DFT results

Crystal & Space group & System & Functional & Result \\
\hline
SrTi$_2$GeO$_6$ & P4/mmm, no. 123 & at 2 gigapascals & mBJ & calculated direct band gap 3.033 eV \\
In$_4$NP$_2$Sb & P$\bar{4}$m2, no. 115 & - & PET-OMAD-S (machine-learned potential) & volume per atom 24.4 Å^3/atom \\